DFT results

At the DFT-r2SCAN level, Dy-site Ni in cubic Dy2O3 (at the 8a Wyckoff position with 6 O nearest neighbours, average distance 2.28 Å) (remark: this charge state isn't settled) shows a dNN(Ni–O) at q = +3 of 1.87 Å and a Δr(Ni) from the lattice site, q = +3 of 0.29 Å.